Relaxed structures from a DFT study of these cases:
- an As vacancy with added 2 H near the interface of Al2O3 on cation-terminated In0.5Ga0.5As(001)
- an As vacancy near the interface of Al2O3 on cation-terminated In0.5Ga0.5As(001)

They can include metastable forms and reference structures, such as a clean host or a free molecule. Learned potentials proposed many of the starting structures, and made any amorphous part.

A periodic cell (Al58As47Ga28H4In28O98, charge +1), relaxed in r2SCAN:
263
Lattice="11.849 0 0 0 11.7451 0 0.4268 0.5867 31.418" pbc="T T T"
In 6.528 5.636 0.02
In 0.479 0.119 0.056
Ga 9.102 3.143 0.106
O 7.891 10.597 0.14
Ga 2.673 3.326 0.255
In 11.446 6.596 0.274
In 6.146 0.058 0.474
Ga 2.912 9.164 0.843
Ga 8.988 9.274 0.858
As 4.395 4.744 1.534
As 7.662 1.813 1.669
As 10.265 4.712 1.671
As 1.691 1.669 1.83
As 1.558 7.466 1.835
As 7.542 7.468 1.752
As 10.564 10.781 1.889
As 4.426 10.618 2.006
In 0.053 3.211 3.132
In 5.933 3.262 3.091
Ga 9.033 0.361 3.234
Ga 3.11 6.082 3.206
Ga 8.889 6.071 3.252
In 6.002 8.956 3.292
In 0.089 9.11 3.324
Ga 3.013 0.338 3.399
As 7.644 10.53 4.635
As 4.468 1.784 4.73
As 10.317 1.831 4.734
As 1.692 4.627 4.651
As 7.53 4.623 4.708
As 10.302 7.567 4.687
As 4.344 7.586 4.753
As 1.693 10.538 4.806
In 6.041 0.227 6.146
In 0.092 6.117 6.133
Ga 8.959 9.061 6.146
In 11.895 0.296 6.179
Ga 3.04 3.199 6.168
Ga 8.925 3.218 6.2
In 5.982 6.122 6.188
Ga 3.03 9.069 6.246
As 10.319 4.676 7.642
As 7.586 7.613 7.644
As 10.309 10.53 7.632
As 1.675 1.736 7.655
As 7.591 1.714 7.663
As 4.383 4.652 7.654
As 1.653 7.582 7.667
As 4.422 10.544 7.664
Ga 8.963 0.245 9.11
Ga 3.037 0.258 9.117
In 5.977 3.182 9.12
In 11.908 3.198 9.116
Ga 3.019 6.102 9.108
Ga 8.953 6.138 9.103
In 5.975 9.047 9.137
In 11.888 9.06 9.112
As 4.372 1.743 10.619
As 10.328 1.713 10.594
As 1.654 4.67 10.602
As 7.571 4.675 10.583
As 4.387 7.525 10.598
As 10.341 7.551 10.603
As 1.651 10.523 10.577
As 7.583 10.528 10.575
In 6.024 0.293 12.038
Ga 8.96 3.218 12.017
Ga 2.968 8.97 11.996
Ga 8.931 9.018 11.989
In 11.968 0.29 12.075
Ga 2.991 3.212 12.078
In 5.967 6.081 12.13
In 11.935 6.098 12.13
As 4.355 10.47 13.339
As 10.301 10.502 13.4
As 7.59 1.816 13.513
As 7.634 7.545 13.533
As 1.637 1.824 13.613
As 10.341 4.594 13.572
As 4.316 4.636 13.658
As 1.641 7.584 13.657
In 5.981 9.103 14.811
Ga 3.022 11.908 14.78
Ga 9 12.014 14.812
Ga 9.049 6.106 15.04
In 11.662 8.969 14.987
In 5.982 3.214 15.09
In 11.79 3.131 15.215
Ga 3.071 6.171 15.173
As 1.519 10.609 16.219
As 7.601 10.594 16.163
As 4.673 1.236 16.287
As 4.576 7.635 16.44
As 10.302 1.437 16.536
H 0.674 4.115 16.502
As 7.705 4.552 16.547
As 10.426 7.382 16.691
Ga 2.991 9.156 17.429
H 0.701 7.752 17.478
Ga 8.853 9.051 17.507
In 2.015 5.377 17.774
In 6.511 6.468 17.802
Ga 8.933 2.819 18.008
In 0.387 0.378 18.059
O 1.482 7.775 18.088
In 6.472 11.933 18.092
Ga 3.48 1.876 18.172
O 7.424 8.198 18.44
O 1.671 2.009 18.588
O 7.9 1.504 18.945
O 4.394 3.276 18.986
H 9.726 3.68 19.019
O 3.134 9.991 18.982
O 8.759 10.238 19.087
O 3.459 5.96 19.427
O 4.119 0.815 19.624
O 0.948 4.62 19.579
Al 0.908 8.306 19.692
O 5.885 10.476 19.682
Al 4.704 4.772 19.784
O 6.131 5.829 19.789
O 11.31 9.247 19.769
Al 7.286 9.362 19.784
Al 1.248 2.931 20.042
O 11.702 11.692 20.013
Al 10.174 10.682 20.133
Al 4.113 10.838 20.111
O 11.863 7.056 20.604
Al 4.445 2.26 20.728
Al 8.044 1.472 20.765
O 11.547 2.524 20.766
O 2.297 8.276 20.79
O 6.315 2.187 20.938
Al 3.175 6.791 20.944
O 9.622 0.54 21.109
O 2.663 2.923 21.118
Al 0.522 5.485 21.069
O 7.192 8.261 21.209
O 4.819 4.035 21.402
Al 6.259 6.722 21.354
Al 10.906 8.401 21.42
O 8.606 3.111 21.489
O 9.533 9.633 21.459
Al 11.48 0.863 21.64
O 3.257 10.591 21.741
Al 10.35 3.287 21.887
Al 6.795 3.683 21.939
O 2.17 5.632 21.87
O 4.6 6.929 21.93
O 7.405 11.912 21.938
O 11.008 4.932 22.089
O 4.375 1.117 22.209
Al 2.187 9.239 22.326
O 1.308 0.921 22.381
Al 3.086 4.105 22.448
O 6.991 5.45 22.352
O 9.847 7.415 22.469
Al 8.448 8.605 22.543
O 0.362 9.114 22.452
Al 6.054 1.054 22.664
Al 9.029 11.493 22.819
Al 2.902 12.028 22.854
O 10.901 11.463 23.028
O 11.069 2.328 23.197
O 6.572 2.693 23.382
Al 10.339 6.012 23.402
O 2.877 8.093 23.532
O 1.634 3.775 23.597
O 4.184 4.776 23.692
O 8.566 9.989 23.719
Al 1.117 2.068 23.78
Al 3.822 6.577 23.818
Al 11.875 10.265 23.799
O 8.888 1.194 23.94
O 7.601 7.708 23.855
Al 7.354 5.996 24.033
O 1.873 10.373 23.981
O 9.02 5.179 24.197
O 6.243 0.455 24.406
O 2.846 1.301 24.352
O 11.775 6.368 24.387
Al 7.39 1.782 24.633
Al 1.203 5.127 24.726
O 5.292 6.827 24.733
Al 10.365 1.693 24.883
Al 2.44 8.988 25.013
Al 8.194 8.952 25.136
O 12.139 1.459 25.209
Al 5.094 4.674 25.23
O 6.86 4.808 25.233
O 2.647 5.98 25.226
O 11.066 9.575 25.198
O 6.386 9.555 25.413
O 9.495 7.59 25.56
Al 8.601 4.155 25.7
Al 11.426 7.786 25.673
O 10.297 3.376 25.752
Al 3.736 1.48 25.886
Al 5.426 8.167 25.903
Al 6.118 11.229 25.887
O 4.679 3.042 25.95
O 7.885 2.545 26.083
O 1.279 8.335 26.139
O 3.752 8.784 26.145
O 9.787 0.515 26.262
O 1.076 4.324 26.302
O 4.609 11.821 26.547
O 8.63 9.725 26.71
Al 10.326 10.522 26.688
Al 0.775 1.067 26.831
O 4.569 5.374 26.884
Al 2.659 5.128 27.014
O 11.186 6.586 27.028
O 12.13 11.19 27.041
O 2.429 1.513 27.118
Al 11.457 3.687 27.088
Al 9.418 6.669 27.06
O 6.629 7.476 27.067
O 8.785 5.049 27.245
O 6.983 12.077 27.22
Al 8.506 1.285 27.375
Al 2.631 8.133 27.543
Al 4.896 3.678 27.724
O 11.58 2.086 27.854
O 1.955 6.49 27.952
Al 7.671 8.848 28.046
Al 5.645 6.342 28.108
O 3.143 3.835 28.198
O 10.858 9.463 28.201
O 4.212 7.598 28.332
O 6.317 4.623 28.443
Al 12.15 6.231 28.436
O 6.095 9.714 28.436
Al 5.446 12.133 28.371
O 4.944 2.114 28.468
O 8.867 2.679 28.537
O 8.901 7.471 28.475
O 1.995 9.549 28.646
Al 0.394 10.437 28.605
Al 8.06 4.228 28.715
O 11.79 4.519 28.679
Al 3.109 1.978 28.76
O 9.265 12.06 28.822
Al 10.579 1.441 29.221
O 3.74 11.923 29.151
Al 5.211 8.572 29.412
Al 10.03 8.489 29.465
O 8.474 9.514 29.525
O 6.184 7.109 29.737
O 11.474 7.204 29.672
Al 3.046 10.485 29.747
O 11.779 11.794 29.702
Al 8.103 11.171 29.797
O 6.544 12.039 29.841
O 1.741 2.156 29.911
Al 0.658 3.56 30.028
O 8.341 4.753 30.433
O 10.913 2.698 30.568
O 4.186 9.375 30.565
H 4.134 3.27 30.692
O 1.505 4.675 31.076
O 10.475 8.807 31.191
O 2.141 10.772 31.227

A periodic cell (Al58As47Ga28H4In28O98, charge +1), relaxed in r2SCAN:
263
Lattice="11.849 0 0 0 11.7451 0 0.4268 0.5867 31.418" pbc="T T T"
In 6.538 5.642 0.018
In 0.486 0.117 0.064
Ga 9.108 3.147 0.106
Ga 2.681 3.327 0.249
O 7.892 10.6 0.151
In 11.453 6.604 0.278
In 6.148 0.068 0.476
Ga 2.921 9.169 0.848
Ga 8.995 9.281 0.861
As 4.403 4.755 1.514
As 7.667 1.823 1.659
As 10.272 4.719 1.664
As 7.549 7.474 1.745
As 1.703 1.675 1.827
As 1.566 7.473 1.829
As 10.572 10.791 1.883
As 4.431 10.629 2.004
In 0.067 3.224 3.114
In 5.941 3.279 3.071
Ga 9.043 0.377 3.215
Ga 3.126 6.093 3.182
Ga 8.899 6.081 3.241
In 6.013 8.967 3.276
In 0.102 9.123 3.309
Ga 3.024 0.352 3.393
As 1.71 4.648 4.618
As 7.658 10.546 4.605
As 4.484 1.806 4.708
As 10.328 1.847 4.708
As 7.539 4.635 4.689
As 4.351 7.596 4.729
As 10.315 7.582 4.665
As 1.702 10.552 4.791
In 6.065 0.25 6.109
Ga 3.057 3.232 6.131
In 0.116 6.135 6.097
Ga 8.975 9.084 6.112
In 11.903 0.316 6.15
Ga 8.94 3.234 6.172
In 5.994 6.141 6.159
Ga 3.044 9.083 6.218
As 7.615 1.727 7.632
As 1.684 1.781 7.596
As 4.402 4.672 7.629
As 10.346 4.695 7.596
As 1.663 7.602 7.639
As 7.6 7.639 7.596
As 4.444 10.565 7.61
As 10.315 10.556 7.601
Ga 3.059 0.307 9.017
Ga 8.984 6.169 9.031
Ga 8.975 0.263 9.093
In 6.003 3.195 9.08
In 11.918 3.216 9.081
Ga 3.04 6.131 9.073
In 6.006 9.085 9.088
In 11.892 9.083 9.072
As 4.414 1.714 10.549
As 7.627 4.697 10.5
As 4.41 7.581 10.532
As 1.663 10.614 10.46
As 10.348 1.732 10.576
As 1.669 4.684 10.555
As 10.317 7.595 10.554
As 7.598 10.551 10.563
Ga 2.997 9.108 11.853
In 6.048 0.303 12.046
In 11.967 0.269 12.043
Ga 3.067 3.218 11.959
Ga 8.966 3.239 11.979
In 6.047 6.135 12.004
In 11.962 6.181 12.033
Ga 8.939 9.057 12.001
As 4.376 10.48 13.341
As 4.432 4.641 13.431
As 1.633 7.804 13.41
As 10.329 10.505 13.438
As 1.757 1.775 13.536
As 7.604 1.849 13.507
As 10.33 4.709 13.504
As 7.63 7.563 13.523
Ga 2.922 6.139 14.634
In 11.695 2.96 14.84
Ga 8.985 12.018 14.82
In 5.885 8.998 14.851
Ga 3.042 11.844 14.852
In 11.692 8.941 15.044
In 5.95 3.248 15.055
Ga 9.024 6.15 15.074
H 1.753 5.274 15.234
As 7.555 10.57 16.149
As 4.65 1.289 16.308
As 4.365 7.378 16.316
As 1.552 10.535 16.295
As 7.669 4.558 16.535
As 10.349 1.512 16.554
As 10.437 7.336 16.716
H 2.116 4.275 17.114
Ga 2.894 8.9 17.507
Ga 8.814 9 17.479
In 6.397 6.454 17.769
Ga 8.902 2.869 18.023
In 0.418 0.36 18.076
In 6.457 11.941 18.093
Ga 3.45 1.911 18.209
In 1.892 5.566 18.18
O 1.557 7.621 18.181
O 7.318 8.2 18.382
O 1.646 2.004 18.664
O 7.918 1.502 18.94
O 3.288 9.874 18.942
O 4.414 3.259 19.046
H 9.688 3.728 19.04
O 8.764 10.168 19.073
O 4.089 0.798 19.633
O 3.471 5.941 19.553
Al 0.88 8.216 19.673
O 5.92 10.513 19.706
O 0.876 4.604 19.786
Al 4.724 4.749 19.849
O 6.13 5.822 19.796
O 11.313 9.204 19.795
Al 7.267 9.339 19.761
O 11.685 11.661 20.008
Al 1.224 2.903 20.134
Al 10.169 10.632 20.127
Al 4.121 10.811 20.099
Al 4.449 2.235 20.75
O 11.849 7.023 20.68
Al 8.043 1.454 20.774
O 11.509 2.488 20.814
O 2.259 8.272 20.827
O 6.318 2.169 20.951
Al 3.176 6.823 21.039
O 9.611 0.508 21.111
O 2.669 2.919 21.165
O 7.204 8.246 21.195
Al 0.508 5.491 21.256
Al 6.273 6.71 21.365
O 8.601 3.09 21.518
O 4.833 4.011 21.458
Al 10.912 8.393 21.457
O 9.535 9.623 21.477
Al 11.46 0.822 21.64
O 3.238 10.589 21.732
Al 10.333 3.27 21.946
Al 6.796 3.667 21.969
O 2.189 5.654 21.982
O 4.627 6.931 21.974
O 7.405 11.903 21.961
O 4.377 1.099 22.227
O 10.974 4.913 22.201
Al 2.169 9.244 22.34
O 1.293 0.913 22.386
O 6.988 5.439 22.377
Al 3.098 4.089 22.496
O 9.84 7.415 22.505
Al 8.443 8.599 22.55
O 0.351 9.108 22.501
Al 6.054 1.036 22.684
Al 9.025 11.48 22.828
Al 2.892 12.02 22.856
O 10.895 11.455 23.043
O 11.062 2.325 23.252
O 6.565 2.675 23.407
Al 10.293 6.028 23.478
O 2.883 8.094 23.546
O 1.624 3.764 23.622
O 4.187 4.761 23.737
O 8.564 9.982 23.731
Al 1.094 2.055 23.796
Al 11.87 10.268 23.829
Al 3.821 6.567 23.854
O 7.591 7.708 23.864
O 8.886 1.177 23.962
O 1.874 10.377 23.998
Al 7.289 6.004 24.074
O 8.976 5.188 24.25
O 2.836 1.292 24.359
O 11.769 6.371 24.415
O 6.238 12.185 24.427
Al 7.389 1.763 24.652
Al 1.195 5.125 24.747
O 5.309 6.826 24.743
Al 10.358 1.685 24.911
Al 2.444 8.989 25.024
Al 8.192 8.947 25.144
O 12.134 1.441 25.235
O 2.639 5.978 25.249
O 11.062 9.577 25.226
Al 5.084 4.619 25.263
O 6.834 4.786 25.267
O 6.386 9.548 25.428
O 9.498 7.583 25.563
Al 8.579 4.148 25.724
Al 11.429 7.79 25.693
O 10.284 3.37 25.779
Al 3.722 1.454 25.898
Al 5.428 8.163 25.916
Al 6.114 11.218 25.907
O 4.668 3.008 25.982
O 7.876 2.532 26.103
O 1.282 8.336 26.152
O 3.754 8.775 26.157
O 9.781 0.509 26.288
O 1.069 4.317 26.322
O 4.602 11.804 26.566
O 8.627 9.714 26.723
Al 10.319 10.518 26.708
Al 0.769 1.057 26.855
O 4.56 5.353 26.898
Al 2.651 5.118 27.034
O 11.181 6.586 27.044
O 2.424 1.498 27.136
Al 11.449 3.679 27.105
Al 9.413 6.663 27.067
O 6.628 7.463 27.076
O 12.126 11.181 27.063
O 6.977 12.068 27.238
O 8.773 5.046 27.265
Al 8.498 1.28 27.397
Al 2.627 8.123 27.551
Al 4.887 3.664 27.754
O 11.577 2.081 27.875
O 1.95 6.482 27.968
Al 5.641 6.33 28.115
Al 7.666 8.838 28.056
O 3.134 3.822 28.219
O 10.851 9.457 28.217
O 4.209 7.584 28.34
Al 12.143 6.225 28.449
O 6.088 9.706 28.437
Al 5.44 12.12 28.385
O 4.94 2.102 28.499
O 6.307 4.613 28.464
O 8.898 7.466 28.483
O 8.854 2.672 28.559
Al 0.388 10.425 28.624
Al 8.052 4.224 28.73
O 11.781 4.514 28.694
O 1.989 9.535 28.66
Al 3.105 1.963 28.776
O 9.261 12.053 28.841
Al 10.579 1.43 29.24
O 3.733 11.911 29.163
Al 5.208 8.564 29.415
Al 10.024 8.482 29.475
O 8.463 9.503 29.541
O 6.187 7.106 29.739
O 11.467 7.198 29.682
O 11.776 11.786 29.718
Al 3.041 10.473 29.755
Al 8.099 11.161 29.81
O 1.739 2.147 29.926
O 6.538 12.022 29.852
Al 0.658 3.554 30.035
O 8.344 4.76 30.441
O 10.915 2.694 30.58
O 4.187 9.368 30.571
H 4.142 3.266 30.692
O 1.51 4.673 31.076
O 10.482 8.814 31.195
O 2.141 10.767 31.235

A periodic cell (Al58As47Ga28H4In28O98, net moment 1 μB), relaxed in r2SCAN:
263
Lattice="11.849 0 0 0 11.7451 0 0.4268 0.5867 31.418" pbc="T T T"
In 6.528 5.649 0.018
In 0.483 0.124 0.066
Ga 9.1 3.152 0.1
O 7.885 10.603 0.145
Ga 2.676 3.332 0.251
In 11.445 6.611 0.274
In 6.145 0.074 0.475
Ga 2.917 9.176 0.848
Ga 8.989 9.285 0.859
As 4.4 4.756 1.52
As 7.665 1.827 1.662
As 10.269 4.722 1.663
As 7.546 7.478 1.749
As 1.699 1.681 1.831
As 1.562 7.478 1.829
As 10.567 10.791 1.885
As 4.43 10.632 2.006
In 0.064 3.229 3.127
In 5.941 3.283 3.084
Ga 9.042 0.378 3.226
Ga 3.122 6.096 3.192
Ga 8.898 6.085 3.248
In 6.012 8.973 3.289
In 0.1 9.126 3.32
Ga 3.023 0.355 3.401
As 1.709 4.65 4.632
As 7.658 10.55 4.62
As 4.484 1.805 4.719
As 10.328 1.846 4.719
As 7.541 4.639 4.699
As 4.353 7.598 4.738
As 10.316 7.582 4.675
As 1.703 10.554 4.8
In 6.064 0.253 6.135
In 0.117 6.14 6.121
Ga 8.977 9.085 6.133
In 11.906 0.317 6.172
Ga 3.058 3.228 6.153
Ga 8.941 3.235 6.191
In 5.995 6.143 6.18
Ga 3.045 9.084 6.236
As 1.689 1.774 7.622
As 4.403 4.672 7.645
As 10.353 4.689 7.613
As 7.606 7.637 7.616
As 4.444 10.563 7.632
As 10.321 10.553 7.618
As 7.614 1.733 7.652
As 1.667 7.606 7.659
Ga 3.059 0.295 9.065
Ga 8.985 0.268 9.114
In 6.004 3.203 9.115
In 11.927 3.215 9.115
Ga 3.038 6.126 9.1
Ga 8.993 6.164 9.061
In 6.008 9.082 9.117
In 11.905 9.093 9.109
As 7.645 4.689 10.53
As 1.661 10.611 10.521
As 4.401 1.735 10.579
As 10.358 1.727 10.599
As 1.675 4.684 10.589
As 4.413 7.57 10.555
As 10.346 7.579 10.574
As 7.608 10.552 10.574
Ga 2.99 9.072 11.905
In 6.047 0.312 12.049
Ga 3.031 3.201 12.038
Ga 9.002 3.244 12.028
In 6.056 6.126 12.031
Ga 8.963 9.049 12.002
In 11.99 0.317 12.115
In 11.947 6.136 12.099
As 4.371 10.496 13.335
As 10.357 10.486 13.437
As 7.62 1.833 13.513
As 4.447 4.633 13.472
As 7.642 7.579 13.516
As 1.654 7.728 13.486
As 1.679 1.854 13.638
As 10.372 4.64 13.578
Ga 3.111 6.223 14.766
In 5.948 9.082 14.834
Ga 3.025 11.89 14.817
Ga 9.029 12.015 14.812
Ga 9.051 6.149 15.046
In 5.987 3.24 15.077
In 11.722 8.947 15.075
In 11.864 3.232 15.255
H 2.192 5.448 15.802
As 7.601 10.591 16.149
As 4.663 1.273 16.296
As 4.505 7.525 16.339
As 1.583 10.555 16.288
As 10.337 1.479 16.516
As 7.712 4.553 16.539
H 0.687 4.189 16.659
As 10.44 7.335 16.716
Ga 2.898 8.911 17.514
Ga 8.831 9.002 17.477
In 6.444 6.45 17.759
In 0.382 0.363 18.044
Ga 8.933 2.812 18.007
In 1.773 5.514 17.964
O 1.553 7.667 18.132
In 6.464 11.929 18.079
Ga 3.449 1.875 18.191
O 7.363 8.186 18.403
O 1.644 1.995 18.631
O 7.901 1.493 18.945
O 4.412 3.23 19.023
H 9.709 3.675 19.03
O 3.299 9.872 18.954
O 8.763 10.183 19.069
O 3.421 5.912 19.476
O 4.08 0.787 19.634
Al 0.864 8.204 19.629
O 0.858 4.585 19.732
O 5.93 10.511 19.708
Al 4.682 4.747 19.793
O 6.101 5.818 19.774
O 11.3 9.201 19.785
Al 7.277 9.339 19.761
O 11.685 11.653 19.998
Al 1.219 2.902 20.094
Al 10.167 10.632 20.116
Al 4.13 10.806 20.102
O 11.828 7.016 20.647
Al 4.435 2.234 20.73
Al 8.036 1.451 20.766
O 11.514 2.475 20.806
O 2.235 8.258 20.803
O 6.305 2.16 20.951
Al 3.15 6.798 20.956
O 9.609 0.507 21.107
O 2.655 2.909 21.144
Al 0.5 5.478 21.191
O 7.187 8.241 21.196
Al 6.242 6.707 21.336
O 4.818 4.016 21.419
Al 10.907 8.387 21.436
O 8.592 3.09 21.506
O 9.525 9.62 21.468
Al 11.464 0.81 21.616
O 3.239 10.578 21.736
Al 10.331 3.261 21.922
Al 6.774 3.671 21.943
O 2.172 5.646 21.943
O 4.588 6.927 21.933
O 7.401 11.906 21.961
O 4.364 1.102 22.222
O 10.974 4.907 22.168
Al 2.161 9.227 22.312
O 1.286 0.904 22.383
O 6.973 5.444 22.354
Al 3.086 4.091 22.461
O 9.833 7.41 22.494
Al 8.434 8.594 22.54
O 0.341 9.101 22.491
Al 6.045 1.048 22.665
Al 9.021 11.48 22.818
Al 2.886 12.013 22.851
O 10.891 11.457 23.037
O 11.054 2.339 23.25
O 6.559 2.688 23.393
Al 10.302 6.015 23.444
O 2.869 8.095 23.536
O 1.623 3.761 23.608
O 4.178 4.766 23.703
O 8.558 9.98 23.722
Al 1.085 2.056 23.78
Al 3.808 6.569 23.798
Al 11.866 10.265 23.814
O 7.583 7.707 23.863
O 8.882 1.178 23.956
Al 7.307 5.997 24.041
O 1.862 10.377 23.994
O 8.981 5.184 24.23
O 2.829 1.29 24.354
O 11.76 6.366 24.405
O 6.229 12.198 24.417
Al 7.383 1.774 24.632
Al 1.191 5.12 24.727
O 5.279 6.823 24.724
Al 10.353 1.694 24.898
Al 2.433 8.987 25.01
Al 8.185 8.949 25.135
O 12.128 1.452 25.227
Al 5.069 4.663 25.24
O 6.829 4.804 25.25
O 2.635 5.971 25.23
O 11.056 9.58 25.218
O 6.375 9.556 25.418
O 9.488 7.59 25.561
Al 8.571 4.155 25.713
Al 11.419 7.788 25.678
O 10.273 3.375 25.779
Al 3.719 1.472 25.884
Al 5.417 8.164 25.889
Al 6.109 11.229 25.895
O 4.654 3.038 25.964
O 7.865 2.54 26.088
O 1.274 8.335 26.144
O 3.744 8.779 26.149
O 9.777 0.516 26.284
O 1.059 4.322 26.31
O 4.6 11.822 26.559
O 8.618 9.723 26.713
Al 10.314 10.523 26.694
Al 0.767 1.064 26.843
O 4.551 5.374 26.892
Al 2.642 5.127 27.014
O 11.171 6.59 27.037
O 2.421 1.508 27.127
Al 11.444 3.683 27.097
Al 9.405 6.67 27.061
O 6.609 7.477 27.067
O 12.123 11.188 27.055
O 6.975 12.073 27.233
O 8.758 5.057 27.255
Al 8.493 1.292 27.387
Al 2.621 8.13 27.543
Al 4.879 3.679 27.733
O 11.575 2.085 27.869
O 1.942 6.489 27.956
Al 7.656 8.85 28.046
Al 5.627 6.345 28.11
O 3.126 3.834 28.206
O 10.845 9.465 28.209
O 4.196 7.596 28.346
Al 12.137 6.231 28.44
O 6.082 9.718 28.439
Al 5.437 12.135 28.375
O 4.935 2.117 28.482
O 8.834 2.685 28.546
O 6.295 4.628 28.457
O 8.887 7.475 28.476
Al 12.234 10.431 28.615
Al 8.038 4.236 28.721
O 11.777 4.519 28.687
O 1.985 9.545 28.655
Al 3.101 1.976 28.764
O 9.257 12.069 28.84
Al 10.586 1.428 29.236
O 3.731 11.923 29.157
Al 5.201 8.575 29.413
Al 10.016 8.491 29.466
O 8.459 9.516 29.529
O 6.18 7.117 29.736
O 11.461 7.204 29.675
O 11.777 11.788 29.715
Al 3.038 10.485 29.751
Al 8.092 11.173 29.803
O 6.533 12.038 29.848
O 1.736 2.154 29.918
Al 0.655 3.56 30.029
O 8.336 4.767 30.434
O 10.91 2.698 30.571
O 4.183 9.381 30.569
H 4.134 3.272 30.688
O 1.506 4.677 31.073
O 10.473 8.82 31.187
O 2.14 10.777 31.233
